{"compound": "monoclinic HfO2", "space_group": "P21/c", "system": "Lu-Si pair (Lu_{Hf}–Si_{Hf}), charge 0, spin 1/2, about C1 symmetry, nucleus: O with 3 Hf at 2.11 to 2.16 Å and 1 O at 2.12 Å, with the most spin", "method": "r²SCAN on HSE06 geometries", "remark": "a lower, rearranged state exists; in a test radical the isotropic part was over 25% off the all-electron value", "isotropic ¹⁷O hyperfine constant A_iso [MHz]": -97.1, "¹⁷O anisotropic hfi parameter (A∥ − a)/2 [MHz]": -77.4}
{"compound": "beta-Ga2O3", "space_group": "C2/m", "system": "Al on Ga's site next to Fe on Ga's site, charge 0, spin 5/2, on the Ga site with 6 O at a mean 2.00 Å and the Ga site with 6 O at a mean 2.00 Å, about C1 symmetry, nucleus: O with 2 Ga at 1.83 to 1.95 Å and 1 Fe at 1.96 Å, 1.96 Å from the atom with the most spin", "method": "r²SCAN on HSE06 geometries", "remark": "in a test radical the isotropic part was over 25% off the all-electron value", "isotropic ¹⁷O hyperfine constant A_iso [MHz]": -15.6, "¹⁷O anisotropic hfi parameter (A∥ − a)/2 [MHz]": -2.53}
{"compound": "corundum (Al2O3)", "system": "Mg-Mg pair (Mg_{Al}–Mg_{Al}), charge +1, spin 3/2, about C1 symmetry, nucleus: O with 4 Al at 1.87 to 2.04 Å, 2.49 Å from the atom with the most spin", "method": "PBEsol on HSE06 geometries", "remark": "the ground state is unsure", "isotropic ¹⁷O hyperfine constant A_iso [MHz]": -3.57, "¹⁷O anisotropic hfi parameter (A∥ − a)/2 [MHz]": -8.89, "¹⁷O quadrupole coupling constant [MHz]": -1.12, "Voronoi atomic spin population ρ [electrons]": 0.167}
{"compound": "monoclinic ZrO2", "system": "Ge-Si pair (Ge_{Zr}–Si_{Zr}), charge -1, spin 1/2, about C1 symmetry, nucleus: O with 1 Ge at 1.82 Å and 2 Zr at 2.11 to 2.18 Å, 1.82 Å from the atom with the most spin", "method": "PBEsol on HSE06 geometries", "remark": "this charge is never the stable one", "isotropic ¹⁷O hyperfine constant A_iso [MHz]": -43.7, "¹⁷O anisotropic hfi parameter (A∥ − a)/2 [MHz]": -9.81, "¹⁷O quadrupole coupling constant [MHz]": -4.55, "Voronoi atomic spin population ρ [electrons]": 0.062}